DFT results

cubic Y₂O₃ (space group #206), germanium–nitrogen defect pair (GeY–NO), charge -2, C1 symmetry, local vibrational mode: the only one, mainly a stretch of Ge-N by r2SCAN meta-GGA (remark: its lab check passed, but had no case like this) → isotopic shift in harmonic frequency on replacing the defect's ¹⁴N with ¹⁵N -18.7 cm-1
2H-AlN, boron–nitrogen defect pair (B_Al–Nᵢ), charge -1, Cs symmetry, local vibrational mode: the highest of 3, shared by the defect's N and B by r2SCAN meta-GGA → Δω_harm (¹¹B→¹⁰B at defect B) 20.0 cm-1, isotopic shift in harmonic frequency on replacing the defect's ¹⁴N with ¹⁵N -20.1 cm-1, ¹⁴N → ¹⁵N isotope shift of the harmonic frequency for an N atom 1.49 Å from the defect N atom -5.4 cm-1
anatase TiO₂, vacancy–hydrogen defect pair (Vac_O–Hᵢ), charge +1, C2v symmetry, local vibrational mode: the highest of 2 by r2SCAN meta-GGA (remark: the H fills the vacancy) → harmonic frequency shift on replacing the defect's hydrogen with deuterium -343.9 cm-1, ν(H)/ν(D) (harmonic, H → D at the defect) 1.361
bixbyite In₂O₃, carbon–gallium defect pair (CO–GaIn), charge +2, C1 symmetry, local vibrational mode: the 2nd highest of 3 found about its light atoms by r2SCAN meta-GGA (remark: its lab check passed, but had no case like this) → change in harmonic wavenumber when the defect's carbon-12 atom is replaced by carbon-13 -32.4 cm-1
hexagonal BN, carbon–magnesium defect pair (CB–MgB), at the measured lattice, charge 0, C1 symmetry, local vibrational mode: the only one, mainly a stretch of N-C by r2SCAN meta-GGA (remark: may lie within the host's longitudinal optical band) → change in harmonic wavenumber when the defect's carbon-12 atom is replaced by carbon-13 -24.2 cm-1, harmonic wavenumber shift Δν for ¹⁵N-for-¹⁴N substitution at one nitrogen atom 1.30 Å from the defect's carbon -13.5 cm-1
rhombohedral LaAlO3 (space group R-3c), Mg on Al's site next to interstitial H, charge 0, C1 symmetry, local vibrational mode: the 4th highest of 4, mostly of atoms other than the defect's H and Mg by r2SCAN meta-GGA (remark: its lab check passed, but had no case like this; may depend on the cell's size and k-points; may lie within the host's longitudinal optical band) → ²⁴Mg → ²⁶Mg isotope shift of the harmonic frequency (defect Mg atom substituted) -1.0 cm-1
wurtzite ZnO (space group #186), sulfur–vacancy defect pair (SO–VZn), charge -2, Cs symmetry, local vibrational mode: the highest of 4 found about its light atoms, in a phonon gap by r2SCAN meta-GGA (remark: its lab check passed, but had no case like this) → harmonic frequency shift Δω for ³⁴S relative to ³²S at the defect's sulfur site -7.1 cm-1
MgO (space group #225), boron–titanium defect pair (BMg–TiMg), charge +3, Cs symmetry, local vibrational mode: the 3rd highest of 4, mostly of atoms other than the defect's B by r2SCAN meta-GGA (remark: its lab check passed, but had no case like this) → Δω_harm (¹¹B→¹⁰B at defect B) 2.4 cm-1